Relaxed structures from a DFT study of an ordered alloy with Se on 1 of 16 Si sites in Si (Fd-3m); neutral Si15Se cell of symmetry R3m, in shear on (111) along [11-2]

They can include metastable forms, forms that only their symmetry keeps from distorting, and reference structures, such as a clean host or a free molecule. Many lattices were held, and may come from another functional.

The crystal with its guest (Si15Se), relaxed in r2SCAN with the lattice free:
{"group": "R3m", "cell": {"a": 7.677, "c": 19.119}, "sites": [["Se", "3a", 0, 0, 0.006], ["Si", "3a", 0, 0, 0.1792], ["Si", "3a", 0, 0, 0.4973], ["Si", "3a", 0, 0, 0.6215], ["Si", "9b", 0.0001, 0.5001, 0.996], ["Si", "9b", 0.0026, 0.5013, 0.12], ["Si", "9b", 0.0107, 0.5054, 0.4971], ["Si", "9b", 0.1692, 0.3384, 0.9522]]}

The crystal with its guest (Si15Se), relaxed in r2SCAN with its shear strain held at 1.4% and its other strains free:
{"group": "Cm", "cell": {"a": 13.277, "b": 7.688, "c": 7.81, "beta": 125.32}, "sites": [["Se", "2a", 0.0066, 0, 0.018], ["Si", "2a", 0.1188, 0.5, 0.3604], ["Si", "2a", 0.1199, 0, 0.8583], ["Si", "2a", 0.1217, 0.5, 0.8645], ["Si", "2a", 0.1795, 0, 0.5372], ["Si", "2a", 0.4919, 0.5, 0.4924], ["Si", "2a", 0.4969, 0, 0.9887], ["Si", "2a", 0.4975, 0, 0.4919], ["Si", "4b", 0.2462, 0.2494, 0.9878], ["Si", "4b", 0.2498, 0.2577, 0.4907], ["Si", "4b", 0.3671, 0.2443, 0.8559], ["Si", "4b", 0.3705, 0.248, 0.3598]]}

The crystal with its guest (Si15Se), relaxed in r2SCAN with its shear strain held at 3.5% and its other strains free:
{"group": "Cm", "cell": {"a": 13.241, "b": 7.706, "c": 7.883, "beta": 126.03}, "sites": [["Se", "2a", 0.4919, 0.5, 0.9822], ["Si", "2a", 0.0019, 0.5, 0.0102], ["Si", "2a", 0.0024, 0.5, 0.508], ["Si", "2a", 0.0088, 0, 0.5072], ["Si", "2a", 0.3207, 0.5, 0.4635], ["Si", "2a", 0.378, 0, 0.1355], ["Si", "2a", 0.3811, 0.5, 0.1419], ["Si", "2a", 0.3814, 0, 0.639], ["Si", "4b", 0.1303, 0.2523, 0.6406], ["Si", "4b", 0.1329, 0.2571, 0.1442], ["Si", "4b", 0.2503, 0.2428, 0.5092], ["Si", "4b", 0.2534, 0.2509, 0.0123]]}

The crystal with its guest (Si15Se), relaxed in r2SCAN with its shear strain held at 7% and its other strains free:
{"group": "Cm", "cell": {"a": 13.179, "b": 7.733, "c": 8.006, "beta": 127.19}, "sites": [["Se", "2a", 0.4891, 0.5, 0.9824], ["Si", "2a", 0.0023, 0.5, 0.5074], ["Si", "2a", 0.0106, 0, 0.5075], ["Si", "2a", 0.3228, 0.5, 0.468], ["Si", "2a", 0.3777, 0, 0.1355], ["Si", "2a", 0.3818, 0, 0.6378], ["Si", "2a", 0.3821, 0.5, 0.1431], ["Si", "2a", 0.4995, 0, 0.0079], ["Si", "4b", 0.132, 0.2532, 0.6414], ["Si", "4b", 0.1323, 0.2585, 0.1435], ["Si", "4b", 0.2502, 0.2436, 0.5082], ["Si", "4b", 0.2525, 0.2512, 0.0122]]}

The crystal with its guest (Si15Se), relaxed in r2SCAN with its shear strain held at 10.5% and its other strains free:
{"group": "Cm", "cell": {"a": 13.107, "b": 7.761, "c": 8.13, "beta": 128.3}, "sites": [["Se", "2a", 0.014, 0, 0.0178], ["Si", "2a", 0.0027, 0.5, 0.9946], ["Si", "2a", 0.1176, 0, 0.8553], ["Si", "2a", 0.1178, 0.5, 0.3632], ["Si", "2a", 0.1224, 0.5, 0.8644], ["Si", "2a", 0.174, 0, 0.5254], ["Si", "2a", 0.4871, 0.5, 0.492], ["Si", "2a", 0.4979, 0, 0.4934], ["Si", "4b", 0.2486, 0.2489, 0.9883], ["Si", "4b", 0.2499, 0.2557, 0.4933], ["Si", "4b", 0.3661, 0.2459, 0.3577], ["Si", "4b", 0.3686, 0.241, 0.8576]]}

The crystal with its guest (Si15Se), relaxed in r2SCAN with its shear strain held at 14% and its other strains free:
{"group": "Cm", "cell": {"a": 12.967, "b": 7.781, "c": 8.247, "beta": 128.91}, "sites": [["Se", "2a", 0.4891, 0.5, 0.9879], ["Si", "2a", 0.0085, 0, 0.5073], ["Si", "2a", 0.37, 0.5, 0.5917], ["Si", "2a", 0.3725, 0.5, 0.1483], ["Si", "2a", 0.3778, 0, 0.6249], ["Si", "2a", 0.3781, 0, 0.1325], ["Si", "2a", 0.4905, 0, 0.9906], ["Si", "2a", 0.4988, 0, 0.4989], ["Si", "4b", 0.1305, 0.2639, 0.1313], ["Si", "4b", 0.1323, 0.2543, 0.6332], ["Si", "4b", 0.2468, 0.2482, 0.4947], ["Si", "4b", 0.2477, 0.2486, 0.9997]]}

The crystal with its guest (Si15Se), relaxed in r2SCAN with its shear strain held at 8.75% and its other strains free:
{"group": "Cm", "cell": {"a": 13.144, "b": 7.747, "c": 8.068, "beta": 127.75}, "sites": [["Se", "2a", 0.4875, 0.5, 0.9824], ["Si", "2a", 0.0022, 0.5, 0.507], ["Si", "2a", 0.0117, 0, 0.5077], ["Si", "2a", 0.3245, 0.5, 0.4715], ["Si", "2a", 0.3777, 0, 0.1356], ["Si", "2a", 0.382, 0, 0.6372], ["Si", "2a", 0.3822, 0.5, 0.1439], ["Si", "2a", 0.4984, 0, 0.0067], ["Si", "4b", 0.1318, 0.2588, 0.1429], ["Si", "4b", 0.1329, 0.2537, 0.6418], ["Si", "4b", 0.2501, 0.2439, 0.5074], ["Si", "4b", 0.2519, 0.2511, 0.012]]}

The crystal with its guest (Si15Se), relaxed in r2SCAN with its shear strain held at 12.25% and its other strains free:
{"group": "Cm", "cell": {"a": 13.011, "b": 7.774, "c": 8.183, "beta": 128.39}, "sites": [["Se", "2a", 0.4903, 0.5, 0.989], ["Si", "2a", 0.0084, 0, 0.5071], ["Si", "2a", 0.3695, 0.5, 0.5912], ["Si", "2a", 0.3716, 0.5, 0.1473], ["Si", "2a", 0.3774, 0, 0.6247], ["Si", "2a", 0.3774, 0, 0.1317], ["Si", "2a", 0.4912, 0, 0.9913], ["Si", "2a", 0.4991, 0, 0.4992], ["Si", "4b", 0.1306, 0.2646, 0.1315], ["Si", "4b", 0.1316, 0.2542, 0.6324], ["Si", "4b", 0.2474, 0.2483, 0.4953], ["Si", "4b", 0.248, 0.2489, 0]]}

The crystal with its guest (Si15Se), relaxed in r2SCAN with its shear strain held at 11.37% and its other strains free:
{"group": "Cm", "cell": {"a": 13.088, "b": 7.768, "c": 8.16, "beta": 128.57}, "sites": [["Se", "2a", 0.0147, 0, 0.0178], ["Si", "2a", 0.0033, 0.5, 0.9953], ["Si", "2a", 0.1175, 0.5, 0.3635], ["Si", "2a", 0.1178, 0, 0.855], ["Si", "2a", 0.1223, 0.5, 0.8644], ["Si", "2a", 0.1723, 0, 0.5212], ["Si", "2a", 0.4867, 0.5, 0.492], ["Si", "2a", 0.4979, 0, 0.4937], ["Si", "4b", 0.249, 0.249, 0.9887], ["Si", "4b", 0.2501, 0.2558, 0.4941], ["Si", "4b", 0.3657, 0.2457, 0.3576], ["Si", "4b", 0.369, 0.241, 0.8582]]}

The crystal with its guest (Si15Se), relaxed in r2SCAN with its shear strain held at 11.81% and its other strains free:
{"group": "Cm", "cell": {"a": 13.076, "b": 7.771, "c": 8.176, "beta": 128.68}, "sites": [["Se", "2a", 0.0152, 0, 0.0124], ["Si", "2a", 0.0036, 0.5, 0.0113], ["Si", "2a", 0.1174, 0.5, 0.8711], ["Si", "2a", 0.1183, 0, 0.3817], ["Si", "2a", 0.1222, 0.5, 0.3799], ["Si", "2a", 0.1698, 0, 0.8247], ["Si", "2a", 0.4866, 0.5, 0.4811], ["Si", "2a", 0.4981, 0, 0.5021], ["Si", "4b", 0.2493, 0.2493, 0.5094], ["Si", "4b", 0.2505, 0.2559, 0.0059], ["Si", "4b", 0.3655, 0.2456, 0.3731], ["Si", "4b", 0.3693, 0.2412, 0.8796]]}

The crystal with its guest (Si15Se), relaxed in r2SCAN with its shear strain held at 15.75% and its other strains free:
{"group": "Cm", "cell": {"a": 12.93, "b": 7.782, "c": 8.314, "beta": 129.42}, "sites": [["Se", "2a", 0.0125, 0, 0.0131], ["Si", "2a", 0.0015, 0.5, 0.5014], ["Si", "2a", 0.0102, 0.5, 0.0099], ["Si", "2a", 0.1213, 0.5, 0.8668], ["Si", "2a", 0.1213, 0.5, 0.3742], ["Si", "2a", 0.1271, 0, 0.8514], ["Si", "2a", 0.1296, 0, 0.4089], ["Si", "2a", 0.4911, 0.5, 0.4926], ["Si", "4b", 0.2529, 0.2516, 0.0007], ["Si", "4b", 0.2534, 0.252, 0.5056], ["Si", "4b", 0.3669, 0.2455, 0.3661], ["Si", "4b", 0.3694, 0.2369, 0.8683]]}

The crystal with its guest (Si15Se), relaxed in r2SCAN with its shear strain held at 19.25% and its other strains free:
{"group": "Cm", "cell": {"a": 12.862, "b": 7.786, "c": 8.446, "beta": 130.49}, "sites": [["Se", "2a", 0.4839, 0.5, 0.9838], ["Si", "2a", 0.0093, 0, 0.5077], ["Si", "2a", 0.3718, 0.5, 0.592], ["Si", "2a", 0.3742, 0.5, 0.1501], ["Si", "2a", 0.38, 0, 0.1347], ["Si", "2a", 0.3801, 0, 0.627], ["Si", "2a", 0.4883, 0, 0.9886], ["Si", "2a", 0.498, 0, 0.4981], ["Si", "4b", 0.1306, 0.2613, 0.1317], ["Si", "4b", 0.1347, 0.2548, 0.6354], ["Si", "4b", 0.2458, 0.2477, 0.4935], ["Si", "4b", 0.2461, 0.248, 0.9985]]}

The crystal with its guest (Si15Se), relaxed in r2SCAN with its shear strain held at 22.75% and its other strains free:
{"group": "Cm", "cell": {"a": 12.8, "b": 7.796, "c": 8.574, "beta": 131.63}, "sites": [["Se", "2a", 0.4807, 0.5, 0.9807], ["Si", "2a", 0.0095, 0, 0.5086], ["Si", "2a", 0.3737, 0.5, 0.595], ["Si", "2a", 0.3752, 0.5, 0.1517], ["Si", "2a", 0.3814, 0, 0.6278], ["Si", "2a", 0.3814, 0, 0.1358], ["Si", "2a", 0.4867, 0, 0.9868], ["Si", "2a", 0.4975, 0, 0.4976], ["Si", "4b", 0.1307, 0.26, 0.1313], ["Si", "4b", 0.1363, 0.2548, 0.6367], ["Si", "4b", 0.2448, 0.2475, 0.4925], ["Si", "4b", 0.2451, 0.2476, 0.9975]]}

The crystal with its guest (Si15Se), relaxed in r2SCAN with its shear strain held at 26.25% and its other strains free:
{"group": "Cm", "cell": {"a": 12.734, "b": 7.81, "c": 8.697, "beta": 132.75}, "sites": [["Se", "2a", 0.4782, 0.5, 0.9778], ["Si", "2a", 0.0088, 0, 0.5084], ["Si", "2a", 0.3758, 0.5, 0.5988], ["Si", "2a", 0.3758, 0.5, 0.1524], ["Si", "2a", 0.3826, 0, 0.6291], ["Si", "2a", 0.3828, 0, 0.137], ["Si", "2a", 0.4853, 0, 0.9853], ["Si", "2a", 0.4967, 0, 0.4968], ["Si", "4b", 0.1315, 0.259, 0.1318], ["Si", "4b", 0.1376, 0.2547, 0.6377], ["Si", "4b", 0.2439, 0.2473, 0.4917], ["Si", "4b", 0.244, 0.2473, 0.996]]}

The crystal with its guest (Si15Se), relaxed in r2SCAN with its shear strain held at 29.75% and its other strains free:
{"group": "Cm", "cell": {"a": 12.676, "b": 7.829, "c": 8.818, "beta": 133.89}, "sites": [["Se", "2a", 0.4769, 0.5, 0.9769], ["Si", "2a", 0.0071, 0, 0.5069], ["Si", "2a", 0.3763, 0.5, 0.152], ["Si", "2a", 0.3767, 0.5, 0.601], ["Si", "2a", 0.3842, 0, 0.6307], ["Si", "2a", 0.3843, 0, 0.138], ["Si", "2a", 0.4847, 0, 0.9846], ["Si", "2a", 0.4957, 0, 0.4957], ["Si", "4b", 0.1331, 0.2584, 0.1333], ["Si", "4b", 0.1383, 0.2542, 0.6384], ["Si", "4b", 0.2428, 0.2469, 0.9943], ["Si", "4b", 0.2429, 0.247, 0.4912]]}

The crystal with its guest (Si15Se), relaxed in r2SCAN with its shear strain held at 36.75% and its other strains free:
{"group": "Cm", "cell": {"a": 12.534, "b": 7.863, "c": 8.7, "beta": 133.73}, "sites": [["Se", "2a", 0.0006, 0, 0.025], ["Si", "2a", 0.0002, 0.5, 0.0172], ["Si", "2a", 0.2275, 0.5, 0.849], ["Si", "2a", 0.2473, 0, 0.8593], ["Si", "2a", 0.2525, 0.5, 0.3649], ["Si", "2a", 0.2725, 0, 0.3954], ["Si", "2a", 0.4999, 0, 0.4984], ["Si", "2a", 0.5, 0.5, 0.5064], ["Si", "4b", 0.0001, 0.2577, 0.8625], ["Si", "4b", 0.2493, 0.2465, 0.0088], ["Si", "4b", 0.2508, 0.2538, 0.5113], ["Si", "4b", 0.4996, 0.2524, 0.3596]]}

The crystal with its guest (Si15Se), relaxed in r2SCAN with its shear strain held at 40.25% and its other strains free:
{"group": "Cm", "cell": {"a": 12.439, "b": 7.873, "c": 8.484, "beta": 132.46}, "sites": [["Se", "2a", 0.4992, 0.5, 0.9748], ["Si", "2a", 0.2288, 0.5, 0.6067], ["Si", "2a", 0.2484, 0, 0.638], ["Si", "2a", 0.2527, 0.5, 0.1427], ["Si", "2a", 0.2699, 0, 0.1505], ["Si", "2a", 0.4993, 0, 0.497], ["Si", "2a", 0.4999, 0.5, 0.4918], ["Si", "2a", 0.5, 0, 0.9811], ["Si", "4b", 0.0001, 0.258, 0.1404], ["Si", "4b", 0.001, 0.2486, 0.6417], ["Si", "4b", 0.2495, 0.2461, 0.4872], ["Si", "4b", 0.2503, 0.2533, 0.9894]]}

The crystal with its guest (Si15Se), relaxed in r2SCAN with its shear strain held at 43.75% and its other strains free:
{"group": "Cm", "cell": {"a": 12.33, "b": 7.886, "c": 8.261, "beta": 131.11}, "sites": [["Se", "2a", 0.4989, 0.5, 0.9744], ["Si", "2a", 0.231, 0.5, 0.6106], ["Si", "2a", 0.2492, 0, 0.641], ["Si", "2a", 0.2527, 0.5, 0.1451], ["Si", "2a", 0.2677, 0, 0.1514], ["Si", "2a", 0.499, 0, 0.4923], ["Si", "2a", 0.4994, 0.5, 0.4885], ["Si", "2a", 0.4999, 0, 0.9785], ["Si", "4b", 0.0019, 0.2494, 0.6432], ["Si", "4b", 0.2495, 0.2458, 0.4849], ["Si", "4b", 0.2498, 0.253, 0.9878], ["Si", "4b", 0.4999, 0.2417, 0.1431]]}

The crystal with its guest (Si15Se), relaxed in r2SCAN with its shear strain held at 40.25% and its other strains free:
{"group": "Cm", "cell": {"a": 12.523, "b": 7.751, "c": 8.532, "beta": 132.68}, "sites": [["Se", "2a", 0.0408, 0, 0.0775], ["Si", "2a", 0.0063, 0.5, 0.0239], ["Si", "2a", 0.2137, 0.5, 0.7882], ["Si", "2a", 0.2458, 0, 0.8417], ["Si", "2a", 0.256, 0.5, 0.3675], ["Si", "2a", 0.27, 0, 0.4413], ["Si", "2a", 0.4699, 0, 0.4762], ["Si", "2a", 0.4966, 0.5, 0.495], ["Si", "4b", 0.0157, 0.2497, 0.8794], ["Si", "4b", 0.2467, 0.2561, 0.9825], ["Si", "4b", 0.2553, 0.2766, 0.5469], ["Si", "4b", 0.4827, 0.2465, 0.3355]]}

The crystal with its guest (Si15Se), relaxed in r2SCAN with its shear strain held at 38.5% and its other strains free:
{"group": "Cm", "cell": {"a": 12.481, "b": 7.87, "c": 8.59, "beta": 133.07}, "sites": [["Se", "2a", 0.4993, 0.5, 0.975], ["Si", "2a", 0.2281, 0.5, 0.6057], ["Si", "2a", 0.248, 0, 0.6366], ["Si", "2a", 0.2528, 0.5, 0.1418], ["Si", "2a", 0.2713, 0, 0.1508], ["Si", "2a", 0.4996, 0, 0.4992], ["Si", "2a", 0.4998, 0, 0.9819], ["Si", "2a", 0.4999, 0.5, 0.4927], ["Si", "4b", 0.0001, 0.2579, 0.139], ["Si", "4b", 0.0007, 0.2482, 0.641], ["Si", "4b", 0.2493, 0.2461, 0.488], ["Si", "4b", 0.2504, 0.2534, 0.9902]]}

The crystal with its guest (Si15Se), relaxed in r2SCAN with its shear strain held at 39.38% and its other strains free:
{"group": "Cm", "cell": {"a": 12.459, "b": 7.871, "c": 8.536, "beta": 132.77}, "sites": [["Se", "2a", 0.0008, 0, 0.0251], ["Si", "2a", 0.0001, 0, 0.5081], ["Si", "2a", 0.0001, 0.5, 0.0185], ["Si", "2a", 0.0007, 0.5, 0.5022], ["Si", "2a", 0.2295, 0.5, 0.8496], ["Si", "2a", 0.2474, 0, 0.8579], ["Si", "2a", 0.2517, 0.5, 0.3625], ["Si", "2a", 0.2713, 0, 0.3934], ["Si", "4b", 0.2496, 0.2466, 0.0101], ["Si", "4b", 0.2506, 0.2539, 0.5123], ["Si", "4b", 0.4992, 0.2516, 0.3587], ["Si", "4b", 0.4998, 0.242, 0.8602]]}

The crystal with its guest (Si15Se), relaxed in r2SCAN with its shear strain held at 39.38% and its other strains free:
{"group": "Cm", "cell": {"a": 12.538, "b": 7.758, "c": 8.581, "beta": 132.97}, "sites": [["Se", "2a", 0.0388, 0, 0.0735], ["Si", "2a", 0.0062, 0.5, 0.0223], ["Si", "2a", 0.2152, 0.5, 0.7919], ["Si", "2a", 0.2469, 0, 0.8445], ["Si", "2a", 0.2548, 0.5, 0.3681], ["Si", "2a", 0.2692, 0, 0.4366], ["Si", "2a", 0.4711, 0, 0.4772], ["Si", "2a", 0.4965, 0.5, 0.4964], ["Si", "4b", 0.0151, 0.2503, 0.8781], ["Si", "4b", 0.2476, 0.2561, 0.984], ["Si", "4b", 0.2542, 0.2743, 0.5441], ["Si", "4b", 0.4837, 0.2473, 0.3385]]}

The crystal with its guest (Si15Se), relaxed in r2SCAN with its shear strain held at 38.5% and its other strains free:
{"group": "Cm", "cell": {"a": 12.554, "b": 7.767, "c": 8.63, "beta": 133.27}, "sites": [["Se", "2a", 0.0365, 0, 0.0697], ["Si", "2a", 0.0059, 0.5, 0.0212], ["Si", "2a", 0.2162, 0.5, 0.7961], ["Si", "2a", 0.2474, 0, 0.8461], ["Si", "2a", 0.2542, 0.5, 0.3688], ["Si", "2a", 0.2689, 0, 0.4328], ["Si", "2a", 0.4725, 0, 0.4778], ["Si", "2a", 0.4962, 0.5, 0.4974], ["Si", "4b", 0.0145, 0.2509, 0.8772], ["Si", "4b", 0.2482, 0.2555, 0.9855], ["Si", "4b", 0.2535, 0.2721, 0.5412], ["Si", "4b", 0.4849, 0.248, 0.3411]]}

The crystal with its guest (Si15Se), relaxed in r2SCAN with its shear strain held at 37.62% and its other strains free:
{"group": "Cm", "cell": {"a": 12.51, "b": 7.867, "c": 8.645, "beta": 133.42}, "sites": [["Se", "2a", 0.0006, 0, 0.025], ["Si", "2a", 0.0001, 0.5, 0.4995], ["Si", "2a", 0.0001, 0.5, 0.0176], ["Si", "2a", 0.2282, 0.5, 0.8492], ["Si", "2a", 0.2474, 0, 0.8589], ["Si", "2a", 0.2522, 0.5, 0.3642], ["Si", "2a", 0.2722, 0, 0.3949], ["Si", "2a", 0.5, 0.5, 0.5067], ["Si", "4b", 0.0001, 0.2579, 0.8619], ["Si", "4b", 0.2493, 0.2465, 0.0092], ["Si", "4b", 0.2508, 0.2539, 0.5116], ["Si", "4b", 0.4995, 0.252, 0.3593]]}

The crystal with its guest (Si15Se), relaxed in r2SCAN with its shear strain held at 37.62% and its other strains free:
{"group": "Cm", "cell": {"a": 12.564, "b": 7.786, "c": 8.678, "beta": 133.54}, "sites": [["Se", "2a", 0.0322, 0, 0.0634], ["Si", "2a", 0.006, 0.5, 0.0218], ["Si", "2a", 0.217, 0.5, 0.8028], ["Si", "2a", 0.2476, 0, 0.848], ["Si", "2a", 0.2538, 0.5, 0.3709], ["Si", "2a", 0.2687, 0, 0.4255], ["Si", "2a", 0.4753, 0, 0.4781], ["Si", "2a", 0.4961, 0.5, 0.4987], ["Si", "4b", 0.0131, 0.2525, 0.8761], ["Si", "4b", 0.2486, 0.2545, 0.9879], ["Si", "4b", 0.2531, 0.2679, 0.5373], ["Si", "4b", 0.4869, 0.2494, 0.344]]}

The crystal with its guest (Si15Se), relaxed in r2SCAN with its shear strain held at 33.25% and its other strains free:
{"group": "Cm", "cell": {"a": 12.626, "b": 7.849, "c": 8.918, "beta": 134.93}, "sites": [["Se", "2a", 0.001, 0, 0.025], ["Si", "2a", 0.0004, 0.5, 0.0167], ["Si", "2a", 0.2253, 0.5, 0.8474], ["Si", "2a", 0.2469, 0, 0.8604], ["Si", "2a", 0.2532, 0.5, 0.3682], ["Si", "2a", 0.2738, 0, 0.3974], ["Si", "2a", 0.4992, 0, 0.4944], ["Si", "2a", 0.4997, 0.5, 0.5048], ["Si", "4b", 0.0005, 0.2579, 0.8655], ["Si", "4b", 0.2488, 0.2468, 0.0065], ["Si", "4b", 0.2513, 0.2534, 0.5106], ["Si", "4b", 0.4996, 0.2533, 0.3603]]}

The crystal with its guest (Si15Se), relaxed in r2SCAN with the lattice free:
{"group": "F-43m", "cell": {"a": 10.928}, "sites": [["Se", "4c", 0.25, 0.25, 0.25], ["Si", "4d", 0.25, 0.25, 0.75], ["Si", "16e", 0.1155, 0.1155, 0.1155], ["Si", "16e", 0.1255, 0.1255, 0.6255], ["Si", "24f", 0, 0, 0.2519]]}

The crystal with its guest (Si15Se), relaxed in PBEsol with the lattice free:
{"group": "R3m", "cell": {"a": 7.66, "c": 19.055}, "sites": [["Se", "3a", 0, 0, 0.0097], ["Si", "3a", 0, 0, 0.1824], ["Si", "3a", 0, 0, 0.4976], ["Si", "3a", 0, 0, 0.6217], ["Si", "9b", 0.0014, 0.5007, 0.9952], ["Si", "9b", 0.0038, 0.5019, 0.1192], ["Si", "9b", 0.0114, 0.5057, 0.4963], ["Si", "9b", 0.167, 0.334, 0.9522]]}

The crystal with its guest (Si15Se), relaxed in PBEsol with its shear strain held at 1.4% and its other strains free:
{"group": "Cm", "cell": {"a": 13.246, "b": 7.671, "c": 7.787, "beta": 125.34}, "sites": [["Se", "2a", 0.0113, 0, 0.029], ["Si", "2a", 0.1171, 0.5, 0.3582], ["Si", "2a", 0.119, 0, 0.8554], ["Si", "2a", 0.1216, 0.5, 0.8649], ["Si", "2a", 0.1822, 0, 0.5471], ["Si", "2a", 0.4896, 0.5, 0.4881], ["Si", "2a", 0.4951, 0, 0.9862], ["Si", "2a", 0.4974, 0, 0.4926], ["Si", "4b", 0.2459, 0.249, 0.9854], ["Si", "4b", 0.2491, 0.2582, 0.4893], ["Si", "4b", 0.3691, 0.2494, 0.8572], ["Si", "4b", 0.3693, 0.2468, 0.3574]]}

The crystal with its guest (Si15Se), relaxed in PBEsol with its shear strain held at 3.5% and its other strains free:
{"group": "Cm", "cell": {"a": 13.212, "b": 7.686, "c": 7.859, "beta": 126.06}, "sites": [["Se", "2a", 0.4863, 0.5, 0.9709], ["Si", "2a", 0.0026, 0.5, 0.5073], ["Si", "2a", 0.0035, 0.5, 0.0123], ["Si", "2a", 0.0121, 0, 0.513], ["Si", "2a", 0.3187, 0.5, 0.4538], ["Si", "2a", 0.3783, 0, 0.1352], ["Si", "2a", 0.3816, 0.5, 0.1462], ["Si", "2a", 0.383, 0, 0.6408], ["Si", "4b", 0.1302, 0.251, 0.1419], ["Si", "4b", 0.1321, 0.2539, 0.6434], ["Si", "4b", 0.251, 0.2425, 0.5099], ["Si", "4b", 0.2536, 0.2512, 0.015]]}

The crystal with its guest (Si15Se), relaxed in PBEsol with its shear strain held at 7% and its other strains free:
{"group": "Cm", "cell": {"a": 13.146, "b": 7.713, "c": 7.982, "beta": 127.21}, "sites": [["Se", "2a", 0.0171, 0, 0.0294], ["Si", "2a", 0.1165, 0.5, 0.3605], ["Si", "2a", 0.1173, 0, 0.8522], ["Si", "2a", 0.1219, 0.5, 0.8646], ["Si", "2a", 0.1792, 0, 0.5415], ["Si", "2a", 0.4856, 0.5, 0.4864], ["Si", "2a", 0.4975, 0, 0.4932], ["Si", "2a", 0.4989, 0, 0.9901], ["Si", "4b", 0.2472, 0.2486, 0.985], ["Si", "4b", 0.2492, 0.2569, 0.4914], ["Si", "4b", 0.3659, 0.2451, 0.3555], ["Si", "4b", 0.3706, 0.2477, 0.8591]]}

The crystal with its guest (Si15Se), relaxed in PBEsol with its shear strain held at 10.5% and its other strains free:
{"group": "Cm", "cell": {"a": 13.069, "b": 7.742, "c": 8.103, "beta": 128.31}, "sites": [["Se", "2a", 0.4795, 0.5, 0.97], ["Si", "2a", 0.0024, 0.5, 0.506], ["Si", "2a", 0.0167, 0, 0.5139], ["Si", "2a", 0.325, 0.5, 0.469], ["Si", "2a", 0.3783, 0, 0.1357], ["Si", "2a", 0.3827, 0.5, 0.1491], ["Si", "2a", 0.3843, 0, 0.6388], ["Si", "2a", 0.4987, 0, 0.0072], ["Si", "4b", 0.1283, 0.2529, 0.1392], ["Si", "4b", 0.1361, 0.2558, 0.6455], ["Si", "4b", 0.2502, 0.2431, 0.5063], ["Si", "4b", 0.2516, 0.2511, 0.0142]]}

The crystal with its guest (Si15Se), relaxed in PBEsol with its shear strain held at 14% and its other strains free:
{"group": "Cm", "cell": {"a": 12.958, "b": 7.763, "c": 8.236, "beta": 128.96}, "sites": [["Se", "2a", 0.4881, 0.5, 0.9872], ["Si", "2a", 0.01, 0, 0.5089], ["Si", "2a", 0.371, 0.5, 0.5935], ["Si", "2a", 0.3722, 0.5, 0.148], ["Si", "2a", 0.3781, 0, 0.1326], ["Si", "2a", 0.3782, 0, 0.6249], ["Si", "2a", 0.4891, 0, 0.9892], ["Si", "2a", 0.4984, 0, 0.4984], ["Si", "4b", 0.1305, 0.2642, 0.1312], ["Si", "4b", 0.133, 0.255, 0.6337], ["Si", "4b", 0.2468, 0.2481, 0.4948], ["Si", "4b", 0.2471, 0.2484, 0.999]]}

The crystal with its guest (Si15Se), relaxed in PBEsol with its shear strain held at 8.75% and its other strains free:
{"group": "Cm", "cell": {"a": 13.108, "b": 7.728, "c": 8.042, "beta": 127.76}, "sites": [["Se", "2a", 0.0189, 0, 0.0297], ["Si", "2a", 0.0001, 0.5, 0.9914], ["Si", "2a", 0.1161, 0.5, 0.3609], ["Si", "2a", 0.1173, 0, 0.8515], ["Si", "2a", 0.1218, 0.5, 0.8644], ["Si", "2a", 0.1772, 0, 0.5365], ["Si", "2a", 0.4844, 0.5, 0.4862], ["Si", "2a", 0.4975, 0, 0.4935], ["Si", "4b", 0.2478, 0.2487, 0.9853], ["Si", "4b", 0.2494, 0.2568, 0.4926], ["Si", "4b", 0.3649, 0.2447, 0.355], ["Si", "4b", 0.3712, 0.2474, 0.86]]}

The crystal with its guest (Si15Se), relaxed in PBEsol with its shear strain held at 12.25% and its other strains free:
{"group": "Cm", "cell": {"a": 13.002, "b": 7.759, "c": 8.173, "beta": 128.44}, "sites": [["Se", "2a", 0.4898, 0.5, 0.9887], ["Si", "2a", 0.0092, 0, 0.508], ["Si", "2a", 0.3703, 0.5, 0.5931], ["Si", "2a", 0.3718, 0.5, 0.1465], ["Si", "2a", 0.3775, 0, 0.1318], ["Si", "2a", 0.3776, 0, 0.6248], ["Si", "2a", 0.4902, 0, 0.9904], ["Si", "2a", 0.4985, 0, 0.4984], ["Si", "4b", 0.1308, 0.2649, 0.1317], ["Si", "4b", 0.1319, 0.2547, 0.6326], ["Si", "4b", 0.2473, 0.2482, 0.4956], ["Si", "4b", 0.2476, 0.2486, 0.9992]]}

The crystal with its guest (Si15Se), relaxed in PBEsol with its shear strain held at 11.37% and its other strains free:
{"group": "Cm", "cell": {"a": 13.047, "b": 7.747, "c": 8.135, "beta": 128.54}, "sites": [["Se", "2a", 0.4788, 0.5, 0.9875], ["Si", "2a", 0.0022, 0.5, 0.4989], ["Si", "2a", 0.0171, 0, 0.5206], ["Si", "2a", 0.3294, 0.5, 0.178], ["Si", "2a", 0.3783, 0, 0.621], ["Si", "2a", 0.3821, 0.5, 0.6151], ["Si", "2a", 0.3846, 0, 0.1308], ["Si", "2a", 0.4977, 0, 0.9896], ["Si", "4b", 0.1279, 0.2534, 0.1179], ["Si", "4b", 0.1366, 0.256, 0.628], ["Si", "4b", 0.2495, 0.2425, 0.9945], ["Si", "4b", 0.251, 0.2509, 0.4888]]}

The crystal with its guest (Si15Se), relaxed in PBEsol with its shear strain held at 11.81% and its other strains free:
{"group": "Cm", "cell": {"a": 13.01, "b": 7.758, "c": 8.155, "beta": 128.31}, "sites": [["Se", "2a", 0.4896, 0.5, 0.9885], ["Si", "2a", 0.0094, 0, 0.5086], ["Si", "2a", 0.3699, 0.5, 0.5927], ["Si", "2a", 0.3713, 0.5, 0.1472], ["Si", "2a", 0.3775, 0, 0.6246], ["Si", "2a", 0.3777, 0, 0.1319], ["Si", "2a", 0.4906, 0, 0.9906], ["Si", "2a", 0.4987, 0, 0.4987], ["Si", "4b", 0.1306, 0.2645, 0.1313], ["Si", "4b", 0.1319, 0.2547, 0.6326], ["Si", "4b", 0.2472, 0.2481, 0.4953], ["Si", "4b", 0.2478, 0.2483, 0.9994]]}
